Calculated properties

1. Si (silicon), interstitial Rh atom, charge 0, spin 1/2, about C2v symmetry, nucleus: Si with 4 Si at 2.35 to 2.36 Å, 4.53 Å from the atom with the most spin, mean of 4 alike: DD-PBE0 on HSE06 geometries (remark: sensitive to the k-mesh; the isotropic part lacks core polarization) ²⁹Si isotropic hyperfine coupling constant -13.5 MHz, axial spin-dipolar term b of the ²⁹Si A-tensor (A∥ = a_iso + 2b) -2.23 MHz